Computed values

According to r²SCAN, SrSc(BO3)2 in R-3 has an Im ε_inter at ħω = 0.5 eV of 0.41, an Im ε_inter at ħω = 0.75 eV of 3.3, an Im ε_inter at ħω = 1 eV of 4.3, an Im ε_inter at ħω = 1.25 eV of 2.9, an Im ε_inter at ħω = 1.5 eV of 1.7 and an Im ε_inter at ħω = 2 eV of 0.88.
At the r²SCAN shifted to the HSE06 gap level, monoclinic Tl2Cu2HfS4 in C2/m shows a computed absorption threshold measured from the band-gap energy of 0.29 eV, a photon energy hν at the 10 per micron onset of direct absorption of 2.63 eV, an α at 589 nm (direct transitions only) of 2.0 per μm and a maximum theoretical PV efficiency for a 0.5-micrometer-thick absorber (direct absorption only) of 23.3 %.
At the r²SCAN level, monoclinic K2Ag4Se3 in C2/m shows a b-axis electron effective mass of 0.16 m₀, a m_e* at 9° from [10−1] of 0.27 m₀ and a m_e* at 15° from [101] of 0.35 m₀.
At the r²SCAN+rVV10 level, monoclinic Bi3Sb2Te2 in C2/m shows an antimony 5p band centre (filled states only, Fermi level at zero) of -3.03 eV, a Te 5s PDOS per atom integrated over occupied states of 1.9, a tellurium 5s band centre (filled states only, Fermi level at zero) of -11.39 eV, a Te 5p PDOS per atom integrated over occupied states of 4.4 and a tellurium 5p band centre (filled states only, Fermi level at zero) of -2.90 eV.
At the r²SCAN+U level, trigonal RbCaPuBr6 in P-31c shows a computed VBM–CBM gap of 2.0 eV.
According to r²SCAN, PbTiO3 in P21/m has a m_e* of 1.90 m₀.
According to r²SCAN, orthorhombic NpOF in Pmmn has a b-axis electron effective mass of 2.1 m₀, an electron effective mass along the a axis of 5.8 m₀ and an electron m* (∥ c) of 9.7 m₀.
According to r²SCAN, monoclinic Cs2Pd(NO3)4 in P2_1/c has a volume of 17 Å³ per atom.
According to r²SCAN+rVV10, trigonal Bi2Sn5S8 in P-3m1 has a CIE L* of 77, an a* (CIELAB colour) of 1, a b* coordinate in CIELAB colour space of -5 and a chroma (C*_ab) of 5.
According to r²SCAN+rVV10, triclinic C9H12Cl2CuN4 in P-1 has a H 1s PDOS per atom integrated over occupied states of 0.6, a DOS-weighted average of E − E_VBM over occupied H 1s states of -5.34 eV, a Cl 3p PDOS per atom integrated over occupied states of 5.6 and a DOS-weighted average of E − E_VBM over occupied Cl 3p states of -1.66 eV.
According to r²SCAN, 193Ir Mössbauer spectroscopy of tetragonal SrIr4Si2 in P4_2/mnm has an isomer shift (IS) at the Ir site relative to Ir metal of -0.12 mm/s.
According to r²SCAN, orthorhombic NiRuSi in Pnma (remark: metallic, and in good metals electrons carry most of the heat) has a B/G of 2.52, a longitudinal wave speed c_L of 6.71 km s⁻¹, a transverse wave speed c_T of 3.42 km s⁻¹, a Debye-averaged speed of sound of 3.83 km s⁻¹, a Debye temperature (Θ_D) of 500 K and a minimum lattice thermal conductivity of 1.5 W/m-K.